First-principles data

## Nb1 S4 Y1 (No. 13)
PET-MAD-S 1.6 (machine-learned potential) results
formation energy per atom: -1.6 eV/atom

## C6 Nb1 Zr5 (No. 164), lattice parameters set to NbTi5C6 values
r2SCAN results
min. optical phonon freq. at Γ (imag. as negative): 132.3 cm^-1

## Cs1 O8 Rb1 Se2 Sr1 (No. 160)
HSE06 results
calculated VBM–CBM gap: 6.1 eV

## Bi1 La2 O2 P1 Pd2 (No. 99)
OFR2 results
density of states within about 0.2 eV of the Fermi energy: 0.504 states/eV per atom

## L21 MnNi2Ga
r2SCAN+rVV10 results
mean atomic volume: 12 Å^3/atom

## calcium orthostannate (Ca2SnO4) (No. 55), +3% biaxial strain in (001), no Poisson relaxation
rigid-ion Morse (force field) results
min. optical phonon freq. at Γ (imag. as negative): 55.01 cm^-1

## F6 Mn1 Tl1 (No. 148)
HSE06 results
max. atomic spin moment m_s: 3.713 μB

## Cd3 Te4 Zn1 (No. 38)
PBE0-1/3 results
calculated smallest direct gap: 2.754 eV

## Ag1 Au1 Te1 Y2 (No. 187)
PBEsol results
min. optical phonon freq. at Γ (imag. as negative): 43.58 cm^-1

## Au1 La4 Ru1 (No. 65)
PBEsol results
mean atomic volume: 34 Å^3/atom

## Au2 La1 Mg1 Zn2 (No. 164)
HSE12 results
density of states within about 0.2 eV of the Fermi energy: 0.475 states/eV per atom

## S5 Te1 V2 Zr1 (No. 156)
HSE06+D3(BJ) results
formation energy per atom: -1.1 eV/atom

## Al1 Cd1 Rh2 (No. 225), lattice parameters set to CdRh2In values
HISS results
remark: without LO-TO splitting
maximum zone-center phonon frequency (no LO-TO splitting): 201 cm^-1

## Cd1 Pb2 Se4 Sn1 (No. 10)
r2SCAN+rVV10 results
mean atomic volume: 27 Å^3/atom

## Ge2 Mn2 S1 Te3 (No. 160)
PBEsol+SOC results
remark: not the ground state
max. atomic spin moment m_s: 4.316 μB
largest magnitude of the atomic orbital moment μ_L: 0.036 μB

## Cd2 Mg2 S1 Te3 (No. 8)
PBEsol results
B_0: 42 GPa